{"formula": "phosphosilicate glass with one P to eight Si (modelled as Si32P4O74)", "case": "reaction Si-O + H2S → Si-SH + H-O of one molecule with one Si-O bond, at one 1.62 Å bond picked as typical, with the attacked Si bonded to 4 O, and the leaving O to 2 Si at an angle of 141° to the bond", "xc": "transition-state theory on r2SCAN+rVV10", "remark": "not checked against measurements; the glass is a bond-switching model; other bonds change too; no tunnelling or back reaction", "lg A at 900 °C (prefactor A in s⁻¹, incl. ZPVE contribution)": 13.6}
{"formula": "SiH3Cl on the Si-terminated (111) surface of NiSi2 precovered with 9.5 Cl/nm²", "case": "surface cell area 1.15 nm²", "xc": "RPBE//rev-vdW-DF2", "remark": "the same calculation in rev-vdW-DF2 missed its lab check on clean surfaces; the surface itself rearranges", "adsorption energy (negative values indicate binding) [eV]": 0.12, "adsorption energy penalty vs. the clean surface (positive = weaker binding) [eV]": -0.02}